bare θ-TaN(0001), ending in Ta, surface Ta atom (bonded to 3 N, and to 2 F of the adsorbate; 0.1 Å above the adsorbate-free surface's top heavy atom) beside reacted MoF6 (split into F4Mo (on Ta) and 2 × F (on Ta)), coverage 1.12 per nm² | RPBE ΔSCF on r2SCAN+rVV10 geometries (remark: its lab check passed, but had no case like this; the surface is metastable, as it has a lower form; its calibration, in a metal, may not carry over; other products may be lower) | core-level Ta 4f7/2 binding energy (from the Fermi level, calibrated to one measured line) 23.21 eV